Computed values

Calculations on osmium impurity atoms dissolved in dinickel silicide (space group Pnma) (rich limits set by the pure elements or spontaneous vacancies, ignoring other compounds) with RPBE on r²SCAN geometries (remark: not checked against measurements) yield an equilibrium interstitial diffusion activation energy Q in the Ni-rich limit, measured from its lowest-energy site of 4.45 eV and an equilibrium interstitial diffusion activation energy Q in the Si-rich limit, measured from its lowest-energy site of 5.22 eV. With PBEsol on r²SCAN geometries, we obtain for lithium impurity atoms dissolved in ditungsten carbide (space group P-31m) (rich limits set by the pure elements or spontaneous vacancies, ignoring other compounds) (remark: not checked against measurements) an equilibrium interstitial diffusion activation energy Q in the W-rich limit, measured from its lowest-energy site of 4.49 eV and an equilibrium interstitial diffusion activation energy Q in the C-rich limit, measured from its lowest-energy site of 4.60 eV. With PBEsol on r²SCAN geometries, we obtain for iridium impurity atoms dissolved in Ta4N5 (space group I4/m) (rich limits set by the pure elements or spontaneous vacancies, ignoring other compounds) (remark: not checked against measurements) an equilibrium interstitial diffusion activation energy Q in the Ta-rich limit, measured from its lowest-energy site of 7.13 eV and an equilibrium interstitial diffusion activation energy Q in the N-rich limit, measured from its lowest-energy site of 6.07 eV. With optB86b-vdW on r²SCAN geometries, we obtain for titanium impurity atoms dissolved in zirconium carbide (space group Fm-3m) (rich limits set by the pure elements or spontaneous vacancies, ignoring other compounds) (remark: not checked against measurements) an equilibrium interstitial diffusion activation energy Q in the Zr-rich limit, measured from its lowest-energy site of 7.97 eV and an equilibrium interstitial diffusion activation energy Q in the C-rich limit, measured from its lowest-energy site of 9.16 eV. With RPBE on r²SCAN geometries, we obtain for silver impurity atoms dissolved in divanadium nitride (space group P-31m) (rich limits set by the pure elements or spontaneous vacancies, ignoring other compounds) (remark: not checked against measurements) an equilibrium interstitial diffusion activation energy Q in the V-rich limit, measured from its lowest-energy site of 4.21 eV and an equilibrium interstitial diffusion activation energy Q in the N-rich limit, measured from its lowest-energy site of 5.48 eV. With optB86b-vdW on r²SCAN geometries, we obtain for titanium impurity atoms dissolved in nickel disilicide (space group Fm-3m) (rich limits set by the pure elements or spontaneous vacancies, ignoring other compounds) (remark: not checked against measurements; this route is in doubt) an equilibrium interstitial diffusion activation energy Q in the Ni-rich limit, measured from its lowest-energy site of 5.03 eV and an equilibrium interstitial diffusion activation energy Q in the Si-rich limit, measured from its lowest-energy site of 4.57 eV. Calculations on dissolved Zn in TiSi2 (space group Cmcm) (rich limits set by the pure elements or spontaneous vacancies, ignoring other compounds) with RPBE on r²SCAN geometries (remark: not checked against measurements) yield an equilibrium interstitial diffusion activation energy Q in the Ti-rich limit, measured from its lowest-energy site of 5.50 eV and an equilibrium interstitial diffusion activation energy Q in the Si-rich limit, measured from its lowest-energy site of 4.81 eV. With RPBE on r²SCAN geometries, we obtain for zinc impurity atoms dissolved in iridium monosilicide (space group Pnma) (rich limits set by the pure elements or spontaneous vacancies, ignoring other compounds) (remark: not checked against measurements) an equilibrium interstitial diffusion activation energy Q in the Ir-rich limit, measured from its lowest-energy site of 2.12 eV and an equilibrium interstitial diffusion activation energy Q in the Si-rich limit, measured from its lowest-energy site of 2.83 eV. Calculations on titanium impurity atoms dissolved in niobium disilicide (space group P6_222) (rich limits set by the pure elements or spontaneous vacancies, ignoring other compounds) with PBEsol on r²SCAN geometries (remark: not checked against measurements) yield an equilibrium interstitial diffusion activation energy Q in the Nb-rich limit, measured from its lowest-energy site of 4.46 eV and an equilibrium interstitial diffusion activation energy Q in the Si-rich limit, measured from its lowest-energy site of 6.43 eV. Calculations on iridium impurity atoms dissolved in zirconium (space group P6_3/mmc) with PBEsol on r²SCAN geometries (remark: the same calculation in r2SCAN missed its lab check; this route is in doubt) yield an equilibrium interstitial diffusion activation energy Q, measured from its lowest-energy site of 1.21 eV. With RPBE on r²SCAN geometries, we obtain for tungsten impurity atoms dissolved in molybdenum monocarbide (space group P-6m2) (rich limits set by the pure elements or spontaneous vacancies, ignoring other compounds) (remark: not checked against measurements) an equilibrium interstitial diffusion activation energy Q in the Mo-rich limit, measured from its lowest-energy site of 12.26 eV and an equilibrium interstitial diffusion activation energy Q in the C-rich limit, measured from its lowest-energy site of 12.63 eV. With r²SCAN, we obtain for aluminum impurity atoms dissolved in hafnium carbide (space group Fm-3m) (rich limits set by the pure elements or spontaneous vacancies, ignoring other compounds) (remark: not checked against measurements) an equilibrium interstitial diffusion activation energy Q in the Hf-rich limit, measured from its lowest-energy site of 5.23 eV and an equilibrium interstitial diffusion activation energy Q in the C-rich limit, measured from its lowest-energy site of 6.68 eV. Calculations on tungsten impurity atoms dissolved in hafnium diboride (space group P6/mmm) (rich limits set by the pure elements or spontaneous vacancies, ignoring other compounds) with optB86b-vdW on r²SCAN geometries (remark: not checked against measurements; may not be converged with the cell's size; this route is in doubt) yield an equilibrium interstitial diffusion activation energy Q in the Hf-rich limit, measured from its lowest-energy site of 12.93 eV and an equilibrium interstitial diffusion activation energy Q in the B-rich limit, measured from its lowest-energy site of 16.06 eV. With r²SCAN, we obtain for tantalum impurity atoms dissolved in trimolybdenum silicide (space group Pm-3n) (rich limits set by the pure elements or spontaneous vacancies, ignoring other compounds) (remark: not checked against measurements) an equilibrium interstitial diffusion activation energy Q in the Mo-rich limit, measured from its lowest-energy site of 9.66 eV and an equilibrium interstitial diffusion activation energy Q in the Si-rich limit, measured from its lowest-energy site of 10.10 eV. With PBEsol on r²SCAN geometries, we obtain for silver impurity atoms dissolved in vanadium nitride (space group P-6m2) (rich limits set by the pure elements or spontaneous vacancies, ignoring other compounds) (remark: not checked against measurements; this route is in doubt) an equilibrium interstitial diffusion activation energy Q in the V-rich limit, measured from its lowest-energy site of 9.78 eV and an equilibrium interstitial diffusion activation energy Q in the N-rich limit, measured from its lowest-energy site of 12.54 eV. Calculations on dissolved Sn in NbC (space group Fm-3m) (rich limits set by the pure elements or spontaneous vacancies, ignoring other compounds) with optB86b-vdW on r²SCAN geometries (remark: not checked against measurements; this route is in doubt) yield an equilibrium interstitial diffusion activation energy Q in the Nb-rich limit, measured from its lowest-energy site of 10.86 eV and an equilibrium interstitial diffusion activation energy Q in the C-rich limit, measured from its lowest-energy site of 10.98 eV. Calculations on lithium impurity atoms dissolved in titanium carbide (space group Fm-3m) (rich limits set by the pure elements or spontaneous vacancies, ignoring other compounds) with PBEsol on r²SCAN geometries (remark: not checked against measurements) yield an equilibrium interstitial diffusion activation energy Q in the Ti-rich limit, measured from its lowest-energy site of 1.55 eV and an equilibrium interstitial diffusion activation energy Q in the C-rich limit, measured from its lowest-energy site of 1.55 eV. Calculations on ruthenium impurity atoms dissolved in rhodium silicide (space group Pnma) (rich limits set by the pure elements or spontaneous vacancies, ignoring other compounds) with RPBE on r²SCAN geometries (remark: not checked against measurements) yield an equilibrium interstitial diffusion activation energy Q in the Rh-rich limit, measured from its lowest-energy site of 3.58 eV and an equilibrium interstitial diffusion activation energy Q in the Si-rich limit, measured from its lowest-energy site of 5.16 eV. With optB86b-vdW on r²SCAN geometries, we obtain for cadmium impurity atoms dissolved in ruthenium monosilicide (space group Pm-3m) (rich limits set by the pure elements or spontaneous vacancies, ignoring other compounds) (remark: not checked against measurements; this route is in doubt) an equilibrium interstitial diffusion activation energy Q in the Ru-rich limit, measured from its lowest-energy site of 8.85 eV and an equilibrium interstitial diffusion activation energy Q in the Si-rich limit, measured from its lowest-energy site of 8.25 eV. Calculations on chromium impurity atoms dissolved in molybdenum phosphide (space group P-6m2) (rich limits set by the pure elements or spontaneous vacancies, ignoring other compounds) with RPBE on r²SCAN geometries (remark: not checked against measurements) yield an equilibrium interstitial diffusion activation energy Q in the Mo-rich limit, measured from its lowest-energy site of 5.07 eV and an equilibrium interstitial diffusion activation energy Q in the P-rich limit, measured from its lowest-energy site of 6.32 eV. With PBEsol on r²SCAN geometries, we obtain for dissolved Rh in TaSi2 (space group P6222) (rich limits set by the pure elements or spontaneous vacancies, ignoring other compounds) (remark: not checked against measurements) an equilibrium interstitial diffusion activation energy Q in the Ta-rich limit, measured from its lowest-energy site of 4.20 eV and an equilibrium interstitial diffusion activation energy Q in the Si-rich limit, measured from its lowest-energy site of 4.98 eV. Calculations on niobium impurity atoms dissolved in molybdenum disilicide (space group I4/mmm) (rich limits set by the pure elements or spontaneous vacancies, ignoring other compounds) with PBEsol on r²SCAN geometries (remark: not checked against measurements; may not be converged with the cell's size; this route is in doubt) yield an equilibrium interstitial diffusion activation energy Q in the Mo-rich limit, measured from its lowest-energy site of 8.65 eV and an equilibrium interstitial diffusion activation energy Q in the Si-rich limit, measured from its lowest-energy site of 10.45 eV. With optB86b-vdW on r²SCAN geometries, we obtain for molybdenum impurity atoms dissolved in palladium silicide (space group P-62m) (rich limits set by the pure elements or spontaneous vacancies, ignoring other compounds) (remark: not checked against measurements; a lower, disordered structure isn't counted; this route is in doubt) an equilibrium interstitial diffusion activation energy Q in the Pd-rich limit, measured from its lowest-energy site of 2.81 eV and an equilibrium interstitial diffusion activation energy Q in the Si-rich limit, measured from its lowest-energy site of 3.46 eV. With r²SCAN, we obtain for tantalum impurity atoms dissolved in titanium monosilicide (space group Pnma) (rich limits set by the pure elements or spontaneous vacancies, ignoring other compounds) (remark: not checked against measurements) an equilibrium interstitial diffusion activation energy Q in the Ti-rich limit, measured from its lowest-energy site of 6.90 eV and an equilibrium interstitial diffusion activation energy Q in the Si-rich limit, measured from its lowest-energy site of 8.51 eV.